* Na2Zn5S6 (sodium zinc sulfide) (P-4m2): r2SCAN+rVV10 shear modulus 34 GPa, Young's modulus 87 GPa
* Ba2NiGe2 (Pbcm): DFT-r2SCAN density 5.33 g/cm³, energy above competing phases 64 meV/atom, cohesive energy 3.85 eV/atom, states at Fermi level 0.34 per eV per atom